Simulation summary

| compound | symmetry | system | theory | remark | ²⁷Al isotropic hyperfine coupling constant [MHz] | ²⁷Al dipolar hyperfine coupling b (A∥ = a_iso + 2b) [MHz] |
|---|---|---|---|---|---|---|
| alpha-Al2O3 | R-3c | substitutional Mg impurity at the Al site paired with the H interstitial, charge -1, spin 1/2, about C3 symmetry, nucleus: Al with 6 O at 1.83 to 2.02 Å, 3.65 Å from the atom with the most spin, mean of 3 alike | HSE06 | this charge is never the stable one; the isotropic part lacks core polarization | 2.83 | 0.52 |
| wurtzite AlN | P63mc | aluminum–nitrogen divacancy, charge +3, spin 3/2, about Cs symmetry, nucleus: Al with 4 N at 1.87 to 1.89 Å, 1.89 Å from the atom with the most spin, mean of 2 alike, the lower in isotropic coupling's size of 2 such | r2SCAN on HSE06 geometries | a state with opposed spins is lower; the ground state is unsure; the isotropic part lacks core polarization | -9.62 | 0.26 |